Computed values

* lone Ti adatom on stepped Pt(111) at the B step (triangular microfacet): transition-state theory on PBEsol (remark: the same calculation in r2SCAN+rVV10 missed its lab check on barriers; the adatom is metastable, as it's lower once it enters or rearranges the surface) rate per path of hopping along the step's foot (25 °C) 850000 s⁻¹, rate per path of hopping along the step's foot (100 °C) 1.7e+07 s⁻¹, rate per path of hopping along the step's foot (250 °C) 4.8e+08 s⁻¹, rate per path of hopping along the step's foot (400 °C) 3.1e+09 s⁻¹
* single Pd adatom at a square-microfacet (A-type) step on the Au(111) surface: transition-state theory on RPBE with r2SCAN+rVV10's prefactor (remark: the same calculation in r2SCAN+rVV10 missed its lab check on barriers) rate per path of hopping along the step's foot (25 °C) 6400 s⁻¹, rate per path of hopping along the step's foot (100 °C) 370000 s⁻¹, rate per path of hopping along the step's foot (250 °C) 3.7e+07 s⁻¹, rate per path of hopping along the step's foot (400 °C) 4.9e+08 s⁻¹
* lone Mn adatom on stepped Os(0001) at the B step (triangular microfacet): transition-state theory on PBEsol with r2SCAN+rVV10's prefactor (remark: the same calculation in r2SCAN+rVV10 missed its lab check on barriers) rate per path of hopping along the step's foot (25 °C) 660000 s⁻¹, rate per path of hopping along the step's foot (100 °C) 1.2e+07 s⁻¹, rate per path of hopping along the step's foot (250 °C) 3.4e+08 s⁻¹, rate per path of hopping along the step's foot (400 °C) 2.2e+09 s⁻¹
* a single Sn adatom at a B step (with a triangular microfacet) of Ru(0001): transition-state theory on RPBE with PBEsol's prefactor (remark: the same calculation in r2SCAN+rVV10 missed its lab check on barriers) rate per path of hopping along the step's foot (25 °C) 8.3e+06 s⁻¹, rate per path of hopping along the step's foot (100 °C) 9.7e+07 s⁻¹, rate per path of hopping along the step's foot (250 °C) 1.6e+09 s⁻¹, rate per path of hopping along the step's foot (400 °C) 7.6e+09 s⁻¹
* single Nb adatom at a close-packed step of Ag(100): transition-state theory on RPBE with r2SCAN+rVV10's prefactor (remark: the same calculation in r2SCAN+rVV10 missed its lab check on barriers; the adatom is metastable, as it's lower once it enters or rearranges the surface) rate per path of hopping along the step's foot (25 °C) 5.2e+06 s⁻¹, rate per path of hopping along the step's foot (100 °C) 7.3e+07 s⁻¹, rate per path of hopping along the step's foot (250 °C) 1.5e+09 s⁻¹, rate per path of hopping along the step's foot (400 °C) 7.8e+09 s⁻¹